First-principles data

Task: estimate the r2SCAN result for La3FeAg in C2/m, monoclinic.
Answer: elastic constant C11 55.2 GPa, elastic constant C12 22.8 GPa, elastic constant C13 22.4 GPa, elastic constant C22 47.2 GPa, elastic constant C23 27.4 GPa and elastic constant C33 56.5 GPa

Q: What does r2SCAN+rVV10 give for HfTe3 in Cmcm, orthorhombic (remark: elastically unstable)?
A: The elastic constant C44 is 15.8 GPa, the elastic constant C55 is 13.4 GPa and the elastic constant C66 is -7.0 GPa.

Task: estimate the r2SCAN+U result for FeO in C2/m, monoclinic.
Answer: elastic constant C44 81.9 GPa, elastic constant C55 60.2 GPa, elastic constant C66 46.8 GPa, elastic constant C15 62.7 GPa, elastic constant C25 25.3 GPa and elastic constant C35 40.9 GPa

Q: What does r2SCAN give for fergusonite PrNbO4?
A: The elastic constant C44 is 52.7 GPa, the elastic constant C55 is 52.4 GPa, the elastic constant C66 is 35.0 GPa, the elastic constant C15 is 47.4 GPa, the elastic constant C25 is 8.9 GPa and the elastic constant C35 is -23.4 GPa.